Crystal; Space group; Case; Method; Remark; Result
antipolar orthorhombic (Pbca) HfO2 with N on 3.12% of the anion sites and compensating vacancies on 1.56% of the O sites; -; clamped to the polar phase's (111) plane at +2% biaxial strain, in its own lowest orientation, Hf32O61N2 cell; PBEsol; not checked against measurements; "shortest edge of the pseudocubic cell 5.045 Å; middle edge of the pseudocubic cell 5.108 Å; longest edge of the pseudocubic cell 5.255 Å"
diamond cubic Si; Fd-3m; S on Si's site next to interstitial N, in its lowest form at each charge; HSE06; -; "lowest principal value of the elastic dipole (positive if it expands the crystal) (charge +1, Fermi level at the valence band top) -1.1 eV; middle principal value of the elastic dipole (positive if it expands the crystal) (charge +1, Fermi level at the valence band top) 1.2 eV; highest principal value of the elastic dipole (positive if it expands the crystal) (charge +1, Fermi level at the valence band top) 19.1 eV"